DFT results

[PBE0-D3(BJ)/SMD//B3LYP-D4] the aqueous cleavage of the Y-O bond of YF2(H2O)-OY(OH)2(H2O) (a cluster model of Y2O3) by HCl, 3 further explicit waters, etchant at 1 mol/L, its parts already together, a path on which the metal first binds the new group (remark: this method missed its lab check; the change with temperature is unreliable; rough, as its top isn't a saddle; the metal has fewer neighbors than in many solids, so may react far more easily than its film; the metal may hold too few waters; ωB97M-V's barriers on metals are below measured ones; forms with a further bridge, which can be much lower, were left out): base-10 logarithm of the per-bond Eyring rate in s⁻¹ at 80 °C and a pre-associated etchant concentration of 1 mol L⁻¹ = 7.6
[r²SCAN-D4/SMD//B3LYP-D4] Ge–Si bond oxidation by peracetic acid in water (Ge(SiH3)2(OH)–SiH3 cluster model of SiGe), 3 further explicit waters, etchant at 1 mol/L, multistep oxidation (remark: this method missed its lab check; the change with temperature is unreliable; the vibrations don't confirm a saddle; ωB97M-V's barriers for Ge and SiGe are far above those from measured etch rates): decadic logarithm of the Eyring–Polanyi rate per bond in s⁻¹ at 80 °C with etchant at 1 mol dm⁻³ = 1.3
[r²SCAN-D4/SMD//B3LYP-D4] solution-phase oxidation by HO2⁻ of the Ge–Si linkage in Ge(SiH3)(OH)2–SiH3 (a cluster mimicking SiGe, with water as solvent), 3 further explicit waters, etchant at 1 mol/L, multistep oxidation (remark: this method missed its lab check; the change with temperature is unreliable; another path, with a much lower barrier, may be taken instead; ωB97M-V's barriers for Ge and SiGe are far above those from measured etch rates): decadic logarithm of the Eyring–Polanyi rate per bond in s⁻¹ at 80 °C with etchant at 1 mol dm⁻³ = 8.3
[LC-ωPBE-D3(BJ)/SMD//B3LYP-D4] the aqueous cleavage of the Si-N bond of SiF3-NHSiH3 (a cluster model of silicon nitride) by HCl, 3 further explicit waters, etchant at 1 mol/L, its parts already together, associative path (remark: this method missed its lab check; the change with temperature is unreliable; ωB97M-V's Si-N barriers are far below those from measured etch rates): base-10 logarithm of the per-bond Eyring rate in s⁻¹ at 80 °C and a pre-associated etchant concentration of 1 mol L⁻¹ = 2.2